Crystal & Method & Shortest bond from adsorbate Rh to surface Si [Å] & Shortest bond from adsorbate Rh to surface Rh [Å] & Longest Rh-C bond length within the adsorbate [Å] & Longest C-C bond length within the adsorbate [Å] \\
\hline
Rh(C2H4)2 adsorption on Si-terminated MnP-type RhSi(011), axes ordered b < a < c & rev-vdW-DF2 & 2.31 & 2.75 & 2.25 & 1.40 \\